## BiScB2O6 (R-3, rhombohedral)
HSE results
computed band gap: 5.13 eV

## InCo2Ge (Fm-3m, cubic), (111) surface
r²SCAN results
surface energy: 0.87 J/m2

## Pd7Sn (Fm-3m)
the RPA on formation and cohesion (on r²SCAN's orbitals) results
cohesive energy by the RPA: 3.86 eV per atom

## Pd2Se3 (R-3m, rhombohedral)
optB86b-vdW results
net moment: 0.00 μB/atom